Simulation summary

1. hexagonal Si3N4(10-10)/K2SO4(001) junction: r2SCAN+rVV10 interface separation energy 1.45 J/m^2, closest atomic contact across the interface 1.82 Å, interfacial dipole energy 5.17 eV
2. YPd3(110)/ScPd3(110) junction, fit 3: r2SCAN+rVV10 interface separation energy 4.24 J/m^2, closest atomic contact across the interface 2.78 Å, contact potential 0.686 eV
3. KI(110)/La3TaO7(110) interface, fit 2: r2SCAN+rVV10 with HSE06 band edges valence band lineup (film measured from the substrate) -0.202 eV, conduction band lineup (film measured from the substrate) -0.418 eV
4. Ru3Os on amorphous Al2O3: r2SCAN with HSE06 band edges (remark: a learned potential made the glass; doubtful) φ_Bp 3.83 eV
5. WC(10-10)/SrZn2P2(0001) junction, fit 2: r2SCAN+rVV10 closest atomic contact across the interface 1.85 Å, interfacial dipole energy 0.606 eV
6. Sr3P2O8(01-12)/cubic ZnS(110) junction: r2SCAN+rVV10 interface separation energy 1.05 J/m^2, closest atomic contact across the interface 2.04 Å, interfacial dipole energy -1.99 eV
7. Au/AlP(001) Schottky junction: r2SCAN interfacial energy σ 0.507 J/m^2
8. Pca21 ZrO2(100) on F-43m BeSe(100), fit 2: r2SCAN+rVV10 with HSE06 band edges valence band lineup (film measured from the substrate) -3.28 eV, conduction band lineup (film measured from the substrate) -1.12 eV
9. AlSb/Al0.4375Ga0.5625Sb heterostructure, coherently strained to (001)-oriented GaSb: HSE06 + SOC conduction band lineup (second layer measured from the first layer) -0.0808 eV, valence band lineup (first layer measured from the second layer) -0.256 eV, theoretical energy gap of the first layer 1.46 eV, theoretical energy gap of the second layer 1.12 eV
10. β-Al0.5In0.5GaO3/β-Al0.75In0.25GaO3 on β-Al0.75In0.25GaO3(−201): a dielectric-dependent hybrid + SOC conduction band lineup (second layer measured from the first layer) 0.406 eV, theoretical energy gap of the first layer 4.78 eV, theoretical energy gap of the second layer 5.52 eV
11. Sc3MnC4 (Immm, #71): r2SCAN+rVV10 W_ad on Cu(111) (r²SCAN+rVV10) 2.22 J/m^2, γ_int with Cu(111) (r²SCAN+rVV10) 1.86 J/m^2, adhesion-to-cohesion ratio for contact with copper (111) at the r²SCAN-rVV10 level 0.596
12. Mo2N(001)/TaMoN(001) junction: r2SCAN+rVV10 interface separation energy 3.81 J/m^2, closest atomic contact across the interface 2.13 Å, contact potential 0.965 eV
13. Al(100)/monoclinic Ga2O3(100) junction: r2SCAN+rVV10 (remark: this method failed a lab check: work of separation) interface separation energy 0.643 J/m^2
14. AlAs0.4375Sb0.5625/InAs0.8125P0.1875 on In0.5Al0.5As(001): HSE06 + SOC conduction band lineup (second layer measured from the first layer) -0.974 eV, valence band lineup (first layer measured from the second layer) 0.0220 eV, theoretical energy gap of the first layer 1.46 eV, theoretical energy gap of the second layer 0.511 eV
15. P63/mmc Mg(0001) on Pm-3m NdB6(111): r2SCAN+rVV10 interface separation energy 1.17 J/m^2, closest atomic contact across the interface 2.40 Å, contact potential -0.205 eV
16. tetragonal HfO2(101)/InSb(110) junction: r2SCAN+rVV10 interface separation energy 0.520 J/m^2, closest atomic contact across the interface 2.27 Å, interfacial dipole energy -0.255 eV
17. CsGeI3(11-20)/SiO2(100) (P41212) interface: r2SCAN+rVV10 with HSE06 band edges valence band lineup (film measured from the substrate) 5.21 eV, conduction band lineup (film measured from the substrate) -1.28 eV
18. Li2Se(111)/SrMg2Bi2(0001) junction: r2SCAN+rVV10 interface separation energy 0.441 J/m^2, closest atomic contact across the interface 2.83 Å, interfacial dipole energy -1.39 eV
19. Pnma LaFeO3(100) on P-4m2 AlGaAs2(112) [zincblende (110)]: r2SCAN+rVV10 with HSE06 band edges valence band lineup (film measured from the substrate) -2.64 eV, conduction band lineup (film measured from the substrate) -0.731 eV
20. Sc3Ga4 (Immm, #71): PBEsol density ρ 5.40 g cm⁻³, energy relative to competing phases 30 meV/atom, density of states at the Fermi energy 0.90 per eV per atom
21. Cd/GaAs(100) Schottky junction: r2SCAN with HSE06 band edges (remark: this method failed a lab check: a barrier's change between two contacts on one III–V crystal; this method failed a lab check: a barrier's change between two nitrides or other such compounds on Si or Ge) φ_Bn 1.00 eV, φ_Bp 0.221 eV [expt.: Cd on GaAs: Schottky barrier for electrons = 0.82 eV (film, 1e+16 carriers per cm³, MOCVD-grown GaAs, metal deposited in UHV, I-V)]
22. RbTmO2(0001)/InBr(010) interface: r2SCAN+rVV10 with HSE06 band edges (remark: 4f levels left out) valence band lineup (film measured from the substrate) 0.414 eV, conduction band lineup (film measured from the substrate) 4.22 eV
23. In(101) on Ta2O5(100) (B-type pentoxide structure): r2SCAN+rVV10 with HSE06 band edges φ_Bn 0.402 eV
24. Im-3m Mo(110) on P-43m Cu3NbSe4(100): r2SCAN+rVV10 with HSE06 band edges (remark: this method failed a lab check: a barrier's change between two metals on one substrate) φ_Bn 1.00 eV, φ_Bp 1.14 eV
25. Nb0.8Ca0.2O2.2 gate dielectric on GaN: r2SCAN with hybrid band edges (remark: a learned potential made the glass; this method failed a lab check: barrier for electrons) conduction band offset (insulator relative to the semiconductor) 1.10 eV
26. Ti2AlN(10-10)/Ti2InN(10-10) junction: r2SCAN+rVV10 interface separation energy 3.86 J/m^2, closest atomic contact across the interface 2.06 Å, contact potential 0.0393 eV
27. Ag(100) on Ca4Al6O13(100): r2SCAN+rVV10 with HSE06 band edges (remark: this method failed a lab check: a barrier's change between two metals on one substrate) φ_Bn 1.40 eV, φ_Bp 4.20 eV
28. CuHf/HfO2 interface: r2SCAN with HSE06 band edges (remark: a learned potential made the glass; doubtful) φ_Bp 4.34 eV
29. Cd(0001)/CdAs2(100) junction: r2SCAN+rVV10 (remark: this method failed a lab check: work of separation) interface separation energy 0.686 J/m^2
30. Au(111) deposited on SiO2(110) (rutile type): r2SCAN+rVV10 vertical distance across the interface 2.43 Å
31. P63/mmc Co(0001) on P63/mmc V2AlC(0001): r2SCAN+rVV10 interface separation energy 5.18 J/m^2, closest atomic contact across the interface 2.33 Å, contact potential 0.111 eV
32. ScSr on amorphous SiO2: r2SCAN (remark: a learned potential made the glass) Φ_m,eff 2.93 eV, work function of the separated electrode 2.49 eV, work of separation W_sep without relaxation 3.58 J/m^2